First-principles data

[DFT-r2SCAN] La2Pd4Zn3Sn (P-4m2, No. 115), Mössbauer hyperfine parameters of 119Sn: Sn isomer shift δ (vs. CaSnO3 or SnO2) = 1.75 mm/s, quadrupole splitting ΔE_Q of Sn = 0.42 mm/s, tin electric field gradient (V_zz) = -5.06 ×10²¹ V/m², tin electric field gradient (EFG) asymmetry parameter = 0.00
[DFT-r2SCAN] La2GeSi3 (Pmm2, No. 25): ε″ (interband, 0.5 eV) = 66, ε″ (interband, 0.75 eV) = 43, ε″ (interband, 1 eV) = 39, ε″ (interband, 1.25 eV) = 31, ε″ (interband, 1.5 eV) = 25, ε″ (interband, 2 eV) = 15
[DFT-r2SCAN] LaMgAuGa2 (Imm2) (remark: metallic, and in good metals electrons carry most of the heat): B/G = 1.93, longitudinal sound velocity v_L = 4.13 km/s, transverse wave speed c_T = 2.29 km/s, average sound velocity = 2.55 km/s, Debye temperature θ_D = 273 K, κ_L,min = 0.63 W/m-K
[r2SCAN+rVV10] NH4SnBr3 (P21, No. 4): N–H nearest-neighbor distance = 1.02 angstrom, H–Br nearest-neighbor distance = 2.39 angstrom, Sn–Br nearest-neighbor distance = 2.80 angstrom
[DFT-r2SCAN] Na2Ca3NpS6 (C2/m, No. 12): separation of the two highest valence bands in the VBM spin channel = 0.01 eV
[DFT-r2SCAN] LaGd2Mg3Ir3 (Amm2): magnitude of the Gd quadrupole coupling constant = 156 MHz, Gd NQR frequency ν_NQR (highest line) = 87.0 MHz
[DFT-r2SCAN] Mg2Ag3Sn2 (Immm, No. 71): DOS at E_F = 0.31 per eV per atom
[r2SCAN+rVV10] RbBa4Sb3O (I4/mcm, No. 140): DOS effective mass m_d* of the conduction band = 6.3 m_e, N_C (300 K) = 3.9e+20 cm^-3, splitting between the lowest and second-lowest conduction bands = 0.00 eV, hole effective mass = 1.1 m_e, effective hole mass for density of states calculations = 1.7 m_e, VB effective density of states at 300 K = 5.7e+19 cm^-3
[DFT-HSE06] Rb3NdY2S6 (C2/m, No. 12) (remark: 4f levels left out): calculated band gap = 3.2 eV
[r2SCAN+U] BaCrAsO6 (P312, No. 149): occupation n_4p per As atom = 1.1, occupied As 4p band center relative to the valence band maximum = -5.41 eV, occupation n_2p per O atom = 4.9, occupied O 2p band center relative to the valence band maximum = -2.69 eV
[DFT-r2SCAN] SrAg4In8 (I4/mmm): G = 18.0 GPa, Young's modulus E = 48.8 GPa, ν = 0.36, ρ = 7.97 g cm⁻³, bulk modulus −V(∂P/∂V) = 57.6 GPa, universal anisotropy = 0.07
[DFT-r2SCAN] Mg3Ga4Al (Pmma, No. 51): absorption cross section per unit volume of a small sphere in water from 400 to 700 nm = 5.6 μm²/μm³, absorption cross section per unit volume of a small sphere in water from 700 to 1350 nm = 1.1 μm²/μm³
[DFT-r2SCAN] AgNiS4 (P2/c): ε_1 at 633 nm = 5.3, absorptive part ε_2 of the complex permittivity for 633 nm light = 9.3
[DFT-r2SCAN] Sr2Cu4GaGe3 (P-4m2, No. 115): 11 component of the elastic stiffness tensor in Voigt notation = 145 GPa, 12 component of the elastic stiffness tensor in Voigt notation = 26.2 GPa, 13 component of the elastic stiffness tensor in Voigt notation = 61.9 GPa, 33 component of the elastic stiffness tensor in Voigt notation = 121 GPa, 44 component of the elastic stiffness tensor in Voigt notation = 50.0 GPa, 66 component of the elastic stiffness tensor in Voigt notation = 35.1 GPa
[r2SCAN+U] TlCu3Co4O12 (Im-3): net magnetization = 0.0 μB/atom
[DFT-r2SCAN] Y3AlGe3 (Cmcm, No. 63): Bader volume averaged over Y sites = 16.8 Å^3, Bader volume averaged over Al sites = 17.6 Å^3, Bader volume averaged over Ge sites = 28.0 Å^3
[DFT-r2SCAN] CaPtGe2 (Immm, No. 71): ε″ (interband, 3 eV) = 10, ε″ (interband, 5 eV) = 8.2
[DFT-r2SCAN] Sc3Hf2Si4 (P41212, No. 92): mean Bader charge on scandium atoms = 1.49 e, mean Bader charge on hafnium atoms = 1.27 e, mean Bader charge on silicon atoms = -1.75 e
[DFT-r2SCAN] Sc6C2OS3 (C2/m, No. 12): unscreened plasma energy of the conduction electrons = 4.00 eV, unscreened plasma energy (minimum over polarisation directions) = 3.52 eV, lowest bulk plasmon energy = 12.17 eV, solar energy absorption of an opaque layer = 62 %, daylight transmission at 10 nm thickness = 59 %, spectral width of the indefinite-permittivity range = 0.12 eV
[DFT-r2SCAN] CdZn2F6 (C2/m, No. 12): Zn–F nearest-neighbor distance = 1.97 angstrom, Cd–F nearest-neighbor distance = 2.21 angstrom
[DFT-r2SCAN] Nb3W4Mo4 (C2/m, No. 12): ε″ (interband, 0.5 eV) = 38, ε″ (interband, 0.75 eV) = 31, ε″ (interband, 1 eV) = 39, ε″ (interband, 1.25 eV) = 37, ε″ (interband, 1.5 eV) = 32, ε″ (interband, 2 eV) = 25
[DFT-r2SCAN] Sm2Mn2Fe15 (R-3m, No. 166): shortest Fe–Fe distance = 2.45 angstrom, shortest Mn–Mn distance = 2.55 angstrom, Sm–Mn nearest-neighbor distance = 2.99 angstrom
[r2SCAN+rVV10] PuSb (P4/mmm): ε″ (interband, 3 eV) = 10, ε″ (interband, 5 eV) = 12
[r2SCAN+rVV10] Ba2ZnHfTe5 (Cmc21): G = 18.8 GPa, Young's modulus E = 47.8 GPa, ν = 0.27, ρ = 6.32 g cm⁻³, bulk modulus −V(∂P/∂V) = 33.9 GPa, universal anisotropy = 0.85
[DFT-r2SCAN] CdAs (Pbca, No. 61): shortest As–As distance = 2.45 angstrom, Cd–As nearest-neighbor distance = 2.65 angstrom
[DFT-r2SCAN] Sc4RhZnGa2 (R-3m, No. 166) (remark: metallic, and in good metals electrons carry most of the heat): B/G = 2.19, longitudinal sound velocity v_L = 5.30 km/s, transverse wave speed c_T = 2.82 km/s, average sound velocity = 3.15 km/s, Debye temperature θ_D = 358 K, κ_L,min = 0.88 W/m-K
[r2SCAN+rVV10] Cu2GeTe3 (P1, No. 1): N(E_F) with SOC = 0.19 per eV per atom
[DFT-r2SCAN] BaZnPuO5 (C2/c): DOS effective mass m_d* of the conduction band = 7.1 m_e, N_C (300 K) = 4.8e+20 cm^-3, gap to the next-higher conduction band in the same spin channel = 0.00 eV, hole effective mass = 17 m_e, effective hole mass for density of states calculations = 10 m_e, VB effective density of states at 300 K = 8.5e+20 cm^-3
[DFT-r2SCAN] La5AgGa4 (P4/mmm, No. 123): occupation n_4s per Ga atom = 1.2, band center ε_4s − E_F of occupied Ga states = -5.88 eV, occupation n_4p per Ga atom = 1.9, band center ε_4p − E_F of occupied Ga states = -1.42 eV
[DFT-r2SCAN] CaAg3Au (I4mm): mean Bader charge on calcium atoms = 1.46 e, mean Bader charge on silver atoms = -0.18 e, mean Bader charge on gold atoms = -0.92 e
[DFT-r2SCAN] SrMg2Zn (Cmcm): 44 component of the elastic stiffness tensor in Voigt notation = 13.9 GPa, 55 component of the elastic stiffness tensor in Voigt notation = 36.7 GPa, 66 component of the elastic stiffness tensor in Voigt notation = 27.4 GPa
[DFT-r2SCAN] ZrTa2Nb3 (P4/mmm, No. 123): ε_1 at 633 nm = -6.7, absorptive part ε_2 of the complex permittivity for 633 nm light = 14